Q: What does GAM give for the (010) surface of Fe2C (Pbcm) (4.9 Å film)?
A: The DOS within ~0.2 eV of EF is 0.702 states/eV per atom, the spin polarization near the Fermi level is -55.09 % and the maximum atom-resolved spin moment is 3.045 Bohr magnetons.

Q: What does DFT (PBEsol) give for Mg₆Ga₅Al (Immm) (remark: without LO-TO splitting)?
A: The ω_max(Γ) is 269 cm-1.

Q: What does DFT (PBEsol) give for a (112̄0) slab of Na₄HgP₂ (R3̄m) (5.0 Å thin film)?
A: The CBM depth below vacuum is 2.19 eV.

Q: What does r2SCAN+D4 give for a neutral missing Cu atom (4-fold site) in CsCuBr₃ (I4/mmm) (30-atom cell, μi = μi(pure element)) (remark: doubtful: it includes the strain energy of another functional's geometry)?
A: The formation energy E_f is 1.66 eV.

Task: estimate the DFT (r2SCAN) result for a neutral Rh antisite on the Ge site (3-fold site) in Ca₃Pt₂Rh₂Ge₄ (Immm) (33-atom supercell).
Answer: DOS within ~0.4 eV of EF 0.398 states/eV per atom

Q: What does v2-sregTM give for WC-type HfS (P6̄m2)?
A: The computed VBM–CBM gap is 0.00 eV.

Q: What does DFT (r2SCAN) give for a neutral missing Ba atom (site 1 of 2) in Ba₃Fe₂SnO₉ (P4/mmm) (30-atom cell, μi = μi(pure element))?
A: The formation energy E_f is 9.24 eV.

Q: What does DFT (PBEsol) give for the (010) surface of LaSeO3F (P21/m) (3.7 Å film)?
A: The surface energy γ is 0.45 J/m².

Task: estimate the DFT (r2SCAN) result for substitutional Zn on the Mn site in L21 MnCo₂Sn (substitution level 1/8).
Answer: substitutional energy 1.13 eV

Task: estimate the DFT (PBEsol) result for the (11-20) surface of PdZnF6 (R-3) (5.0 Å film).
Answer: computed VBM–CBM gap 1.28 eV

Task: estimate the r2SCAN+D3(BJ)-ATM result for a (100) slab of ordered ZrIn₀.₅Al₀.₅ (I4̄m2) (4.1 Å thin film).
Answer: surface energy γ 1.77 J/m²

Task: estimate the hybrid DFT (HSE06) result for the (100) surface of Y5InSe4 (I4/m) (9.2 Å film).
Answer: DOS within ~0.2 eV of EF 0.335 states/eV per atom

Q: What does DFT (PBEsol) give for substitutional Li on the Be site in K₂SrBe₂F₈ (R3̄m) (substitution level 1/8)?
A: The total spin moment ms of the cell is 1 Bohr magnetons and the maximum atom-resolved spin moment is 0.111 Bohr magnetons.

Q: What does DFT (r2SCAN) give for a (001) slab of Hf₂CuGe (P2₁/m) (14.0 Å thin film)?
A: The vacuum work function is 3.40 eV.

Task: estimate the DFT (PBEsol) result for a (110) slab of MgRuIrSn (F4̄3m) (4.4 Å thin film).
Answer: vacuum work function 3.85 eV

Q: What does r2SCAN+rVV10 give for a neutral O vacancy (site 2 of 2) in ScVO3 (Pnma) (40-atom cell, from the pure elements) (remark: doubtful: it includes the strain energy of another functional's geometry)?
A: The formation energy E_f is 6.08 eV.